Nd₃O₇Ta (space group Cmc2₁, orthorhombic) was studied in r2SCAN (remark: 4f moments left out), where its net moment equals 0.00 μB per atom. portlandite calcium dihydroxide was studied in r2SCAN+rVV10, where its net moment equals 0.00 μB per atom. Hg₂SO₄ (dimercury sulfate) (space group P2/c, monoclinic) was studied in r2SCAN+rVV10, where its net moment equals 0.00 μB per atom. B₂C₄Ca₃N₄ (space group C2/m, monoclinic) was studied in r2SCAN+rVV10, where its net moment equals 0.00 μB per atom. Bi₂CaSe₂Tl₂ (space group R3̄m, rhombohedral) was studied in r2SCAN+rVV10, where its net moment equals 0.00 μB per atom. Au₂HgSn₃ (space group P6₃/mcm, hexagonal) was studied in r2SCAN+rVV10, where its net moment equals 0.00 μB per atom. Within r2SCAN, post-perovskite aluminum(III) oxide is found to have a net moment of 0.00 μB per atom. La10Dy2Al3Sn (space group Pmm2) was studied in r2SCAN (remark: 4f moments left out), where its net moment equals 0.00 μB per atom. Within r2SCAN, FeInO₄Zn (space group R3m, rhombohedral) is found to have a net moment of 0.00 μB per atom. AgNb₂O₆Rb (space group R3m, rhombohedral) was studied in r2SCAN, where its net moment equals 0.00 μB per atom. Within r2SCAN, γ-brass Au₅Cd₈ is found to have a net moment of 0.00 μB per atom. Within r2SCAN, Ca2MgCd2 (space group I4/mmm) is found to have a net moment of 0.00 μB per atom. Within r2SCAN+rVV10, B₃H₁₂KZn (space group R3, rhombohedral) is found to have a net moment of 0.00 μB per atom. Within r2SCAN+rVV10, As₄B₂O₁₇Si₄ (space group Cm, monoclinic) is found to have a net moment of 0.00 μB per atom. MoPSi (space group C2/m, monoclinic) was studied in r2SCAN, where its net moment equals 0.00 μB per atom. Within r2SCAN, CdSbAsO6 (space group P312) is found to have a net moment of 0.00 μB per atom. Li4BN2(N3) (space group P4/mmm) was studied in r2SCAN, where its net moment equals 0.00 μB per atom. Rh2H3 (space group P-3m1) was studied in r2SCAN (remark: the magnetic order is undecided), where its net moment equals 0.00 μB per atom. Within r2SCAN, As₄Cu₂Ge₂Si (space group I4̄m2, tetragonal) is found to have a net moment of 0.00 μB per atom. Within r2SCAN, CeN₂TeTh (space group P3m1, trigonal) is found to have a net moment of 0.00 μB per atom. Cd₂Na₃O₆Ta (space group C2/m, monoclinic) was studied in r2SCAN, where its net moment equals 0.00 μB per atom. Within r2SCAN, Na2MoO4 (space group Fd-3m) is found to have a net moment of 0.00 μB per atom. PRhTh (space group I4₁md, tetragonal) was studied in r2SCAN, where its net moment equals 0.00 μB per atom. KPd₃S₂Zn (space group R3̄m, rhombohedral) was studied in PBE, where its net moment equals 0.00 μB per atom. Within r2SCAN, AlCFe₃ (space group R3̄m, rhombohedral) is found to have a net moment of 0.00 μB per atom. Within r2SCAN+rVV10, AcAs₂Ru₂ (space group I4/mmm, tetragonal) is found to have a net moment of 0.00 μB per atom. AsRaS₃ (space group Cmc2₁, orthorhombic) was studied in r2SCAN+rVV10, where its net moment equals 0.00 μB per atom. PdRb₂ (space group Fm3̄m, cubic) was studied in r2SCAN+rVV10, where its net moment equals 0.00 μB per atom. Within r2SCAN+rVV10, I₅K₃Na₂ (space group Immm, orthorhombic) is found to have a net moment of 0.00 μB per atom. BaGa12O19 (space group P63mc) was studied in r2SCAN, where its net moment equals 0.00 μB per atom. Within r2SCAN+rVV10, BaCs₂O₂ (space group Pbcn, orthorhombic) is found to have a net moment of 0.00 μB per atom. Within r2SCAN, SmZr2F11 (space group Ibam) (remark: 4f moments left out) is found to have a net moment of 0.00 μB per atom.